We ran HSE06 on r²SCAN geometries on an O atom (bonded to 1 In and 1 Ga at 1.77 to 2.01 Å) in melt-quenched amorphous InGaZnO4 (quench rate 3 K/ps) (defect-free, melt-quenched sample 7) (remark: such values missed their lab check; a learned potential made the glass) and found that its ¹⁷O quadrupolar coupling constant C_Q is 5.10 MHz.